According to a mean-field microkinetic model on rev-vdW-DF2 (worse than guessing on published processes), the TaCl5 → NH3 thermal ALD cycle for TaN on N-terminated ε-TaN(10-11) (doses: 10 Pa for 2 s then 100 Pa for 10 s, with 5 s purges) (remark: this model missed its lab check; the model lacks some of a nitride's states, so a lack of growth may be false; rests on which adsorbates are assumed to crowd each other; by-products leave only because the model's crowding weakens their binding; a dose's limit may be the assumed depth at some temperatures; near this end, the deposit is partly or wholly a higher nitride) has a T_low of the atomic layer deposition window, scanned from 50 to 400 °C of 325 °C. According to B3LYP-D4/C-PCM with no outer waters, [Hg(C2H3O2)(OH)(H2O)2]⁰(aq) (distorted seesaw, singlet, ligand bound by 1 carboxyl O; ligand, in any protonation state: acetate) has a highest normal-mode frequency (harmonic) of 3845 cm⁻¹. At the RPBE//rev-vdW-DF2 level, Ru/Si-terminated CsCl-type RuSi(110) precovered with 7.2 Cl per nm², with SiH2Cl2 adsorbed (in-plane cell area 0.97 nm²) (remark: a rough estimate, and no saddle) shows a penetration energy of the molecule through the preadsorbed layer vs. gas phase of 0.94 eV. According to ωB97M-V//r²SCAN+rVV10, ZnEt2 adsorbed on bare 4H-SiC(11-20) (coverage 0.93 per nm², reacted: split into ZnC2H5 (on C and Si) and C2H5 (on Si), 1 Zn-C bond opened) (remark: the same calculation in r2SCAN+rVV10 missed its lab check; other products may be lower) has a reactive chemisorption energy, gas-phase reference (negative = exothermic) of -3.64 eV. According to r²SCAN+rVV10//rev-vdW-DF2, the reaction Ru(dmbd)(CO)3* → Ru(CH3C(CH)C(CH2)CH3)(CO)3* + H* on Ru(0001) precovered with 7.5 CO per nm² (1.59 nm² cell, dmbd: 2,3-dimethylbutadiene) (remark: the same calculation in rev-vdW-DF2 missed its lab check on clean surfaces' barriers; the barrier may be too high, as the path starts above the reactants' lowest state; only an estimate, as no saddle converged) has an intrinsic activation energy of the surface step, from the adsorbed reactant of 1.04 eV and a transition-state energy referenced to the vapour-phase reactant of -2.89 eV. At the r²SCAN+rVV10 level, polar orthorhombic (Pca21) Hf0.5Zr0.5O2 with Si on 3.12% of the cation sites and Ce on 3.12% of the cation sites (stress-free, one quasi-random Hf15Zr15SiCeO64 cell, lowest unconstrained path found for polarization reversal in 32 formula units) (remark: not checked against measurements) shows a ferroelectric switching energy barrier of 16.4 meV per formula unit. According to r²SCAN with a full core hole, an O atom (neighbours In at 2.10 Å (which has 6 O), In at 2.15 Å (5 O), In at 2.19 Å (4 O), In at 2.25 Å (5 O)) in amorphous In-Ga-Zn oxide (In:Ga:Zn = 2:1:1) (defect-free, quenched sample 7, 1 eV broadening, energy scale calibrated to ZnO's measured peak) (remark: not checked against measurements; a learned potential made the glass) has an O K-edge XAS peak cross-section (1st of 4 peaks) of 1.00 Mb, a cross section at the 2nd of 4 maxima in the O K-edge NEXAFS of 0.82 Mb, a photoabsorption cross-section σ at the 3rd of 4 O K-edge peaks of 0.37 Mb and a photoabsorption cross-section σ at O K-edge peak 4 of 4 of 0.39 Mb. According to optB86b-vdW, a parallel bilayer of H-WTe2 on ZrS2 in AbC CaC stacking (stacking listed bottom to top, anions in uppercase, layers strained to a common in-plane lattice constant) (remark: not checked against measurements; rough, as the gap is nearly or fully closed; sensitive to the choice of valence shells) has an energy relative to AbC AbA stacking of 90.29 meV per unit cell and a van der Waals gap (distance between facing atomic planes) of 3.743 Å.